Simulation summary

Task: estimate the DFT (r2SCAN) result for orthorhombic NaPtB (space group Cmce).
Answer: volume 18.1 Å^3/atom